Simulation summary

At the r2SCAN+rVV10 level, the reaction [C5H7O2]* + Ru(EtCp)2 → EtCp* + [C5H7O2]Ru(EtCp)* (Ru(EtCp)2 = bis(ethylcyclopentadienyl)ruthenium) at a full inhibitor layer of acetylacetone (enol) (bound by Hacac → C5H7O2* + ½ H2; 3.4 per nm²), less one molecule per cell, on TiN(100) (clean surface) (1.78 nm² cell) (remark: not checked against measurements; a structure isn't fully relaxed; from a constrained structure, not a true saddle; its electronic state is in doubt) shows an activation barrier from the adsorbed state of 4.70 eV.